Computed values

We ran DFT (PBEsol) on Rb4AuBr3 (Cmmm, #65) and found that its lowest optical-branch frequency at the BZ center (negative for an imaginary mode) is 26.01 cm-1, its mean clamped-ion dielectric constant is 2.859 and its static refractive index n(0) averaged over directions is 1.691.
When Ge2TeSe4S2 (C2) is calculated with r2SCAN+rVV10, the lowest optical-branch frequency at the BZ center (negative for an imaginary mode) is 65.18 cm-1.
We ran vdW-DF3-opt1 on NaClF6 (R-3) and found that its lowest optical-branch frequency at the BZ center (negative for an imaginary mode) is -34.35 cm-1.
We ran PET-MAD-S 1.6 (machine-learned potential) on ordered In0.25Al0.75Sb (R3m, #160) (keeping the GaAl3Sb4 lattice) and found that its lowest optical-branch frequency at the BZ center (negative for an imaginary mode) is 27.89 cm-1.
We ran DFT (r2SCAN) on tetragonal SrHfO3 (I4/mcm, #140) and found that its lowest optical-branch frequency at the BZ center (negative for an imaginary mode) is -74.92 cm-1, its mean clamped-ion dielectric constant is 4.084, its static refractive index n(0) averaged over directions is 2.021 and its optical birefringence (extraordinary minus ordinary) is 0.027.
We ran r2SCAN+D3(BJ) on ordered SnS0.5Se0.5Te (P3m1, #156) (+2% biaxial strain parallel to (0001), zero out-of-plane strain) and found that its lowest optical-branch frequency at the BZ center (negative for an imaginary mode) is 22.59 cm-1.
When Fe3Cu (I4/mmm) is calculated with DFT (PBEsol), the lowest optical-branch frequency at the BZ center (negative for an imaginary mode) is 213.6 cm-1.
We ran PET-MAD-S 1.6+D3(BJ) (machine-learned potential) on BSF (Amm2, #38) and found that its lowest optical-branch frequency at the BZ center (negative for an imaginary mode) is 79.03 cm-1.